DFT results

L12 Co<sub>3</sub>Ti in Pm-3m, +0.8% uniaxial strain along [111] by SOGGA11 -> density of states within about 0.2 eV of the Fermi level 1.315 states/eV per atom, mean Fermi velocity 2.121 10⁵ m/s, spin polarisation near the Fermi level -68.07 %, largest spin moment on one atom 1.073 μB, energy relative to the unstrained cell 0.454 meV/atom, uniaxial stress, positive in tension 2.092 GPa
HgZn5S5Se in P3m1 by DFT-HSE06 -> theoretical smallest direct gap 2.106 eV, hole mass (harmonic mean over directions) 0.542 m_e
β-Zn2V2O7 in C2/m, +1.8% shear strain between [010] and [100] by DD-RSH-CAM -> theoretical band gap 5.34 eV
C15 Cr<sub>2</sub>Ti, at 8 GPa by DFT-r2SCAN -> density of states within about 0.2 eV of the Fermi level 0.488 states/eV per atom
tetragonal potassium gold hydride KAuH<sub>3</sub> in I4/mmm by PET-OMat-S (machine-learned potential) (remark: without LO-TO splitting) -> highest zone-center phonon frequency 1846 cm-1
orthorhombic Co-In-Al compound Co<sub>6</sub>In<sub>5</sub>Al in Cmmm by DFT-HSE06 -> net magnetic moment 0.66 μB/atom
trigonal Cd<sub>3</sub>Mn<sub>9</sub>CN<sub>2</sub> in P-3m1 by DFT-PBEsol -> volume 11.4 Å³/atom
trigonal RuMn<sub>2</sub>C<sub>6</sub>P<sub>6</sub> in P-31m by DFT-HSE06 -> net magnetic moment 0.00 μB/atom